First-principles data

formula & symmetry & system & functional & cell parameter a [Å] & b lattice parameter [Å] & lattice parameter c [Å] & average distance from the dopant site to its 6 nearest neighbors [Å] & relative change in volume per atom [%] \\
\hline
YSc2N3 & Pmmn & Al substituting for Sc (site 1 of 2), 1 in 8 & DFT (r2SCAN) & 3.237 & 4.651 & 9.772 & 2.215 & -1.828 \\